Simulation summary

| formula | space group | system | functional | remark | result |
|---|---|---|---|---|---|
| Pd4NiIn5 | P4/mmm | - | GGA-PBEsol | - | bulk modulus 138 GPa |
| tetragonal Hg$_{2}$CdSnSe$_{4}$ | I$\bar{4}$2m, tetragonal | - | r²SCAN | - | volume 31 Å³/atom |
| Cd7STe6 | R3m | neutral Te vacancy (site 6 of 6), 42-atom cell | HSE | - | calculated widest gap near the Fermi level 1.427 eV; calculated gap between filled and empty levels 1.427 eV |
| La2AuZnSi2 | P-6m2 | - | r²SCAN | - | volume 23 Å³/atom |
| trigonal NbTa$_{2}$SiC$_{4}$ | P3m1, trigonal | - | PET-MAD-S 1.6 (machine-learned potential) | without LO-TO splitting | top optical phonon 804 cm-1 |
| tetragonal ZnPt$_{6}$Sc | P4/mmm, tetragonal | substitutional gallium impurity at the zinc site, on 1 of 4 sublattice sites | BEEF-vdW | - | substitution energy -0.4 eV |
| tetragonal PdSrP | I4$_{1}$md, tetragonal | substitutional chlorine impurity at the phosphorus site, on 1 of 10 sublattice sites | HSE | - | density of states within about 0.4 eV of the Fermi level 0.309 states/eV per atom |
| monoclinic ordered GaP$_{0.5}$Sb$_{0.5}$ | C2/m, monoclinic | - | GGA-PBEsol | - | energy of formation 0.0 eV/atom |
| SrPdCuAsSb | P4/nmm | - | GGA-PBEsol | without LO-TO splitting | top optical phonon 202 cm-1 |
| UPO4Cl | Cmcm | - | SevenNet-l3i5 (machine-learned potential) | - | bulk modulus 88 GPa |
| (11$\bar{2}$0) rhombohedral lanthanum cobalt manganese oxide surface | - | 8.2 Å thick film | r²SCAN | - | mean distance to the nearest neighbour 1.978 Å; distance between the film's outermost nuclei 7.489 Å; shortest distance between two atoms 1.812 Å |
| hexagonal Al$_{2}$GaP$_{3}$ | P6$_{3}$mc, hexagonal | substitutional arsenic impurity at the phosphorus site (next to 4 Al), on 1 of 18 sublattice sites | r²SCAN | - | lattice constant a 3.862 Å; lattice constant c 19.08 Å; mean distance from the doped site to its 4 nearest neighbours 2.432 Å; change in volume per atom 0.625 % |
| Y9In3O2 | P-3m1 | neutral Y vacancy (14-fold site), 28-atom cell | r²SCAN | - | mean outward shift of the defect site's first shell of neighbours 0.182 Å; largest shift of a host atom 0.248 Å |
| Nb2GaC MAX phase | P63/mmc | Pt substituting for Ga, 1 in 8 | HSE | - | density of states within about 0.4 eV of the Fermi level 0.304 states/eV per atom |
| MgHf4Zn | P4/mmm | (110) surface, 8.9 Å film | GGA-PBEsol | - | density of states within about 0.2 eV of the Fermi level 1.107 states/eV per atom |
| (010) monoclinic cadmium metastannate surface | P2$_{1}$/m, monoclinic | 6.5 Å thick film | SG4 | - | ionization energy 6.0 eV |